When the (100) surface of BAl2As2Sb (Imm2) (3.9 Å film) is calculated with TPSS, the electron affinity is 3.74 eV.

When a nanosheet of HfS4Zr (P2/m) (1-layer-thick film) is calculated with PBE+D3(BJ), the electron affinity is 5.26 eV.

When a slab model of the (11-20) surface of CuLaO2 (slab thickness of about 8 Å) is calculated with revTPSS, the electron affinity is 1.41 eV.

When Pb4SSe3 (110) (P4/mmm) (15.1 Å thin film) is calculated with PBEsol, the electron affinity is 3.84 eV.

When rock-salt barium selenide (110) (Fm-3m) (9.4 Å thin film) is calculated with PBE, the electron affinity is 2.01 eV. As measured, BaSe (cubic, Fm-3m) has an electron affinity of 0.95 eV (298 K).

When tetragonal lanthanum oxychloride (100) (P4/nmm) (12.4 Å thin film) is calculated with r2SCAN, the electron affinity is 1.31 eV.

We ran rev-vdW-DF2 on a sheet of Ge4SSe3 (Pmc21) (1 layer) and found that its electron affinity is 3.52 eV.

When a nanosheet of In2SSe (R3m) (2L) is calculated with LDA, the electron affinity is 4.81 eV.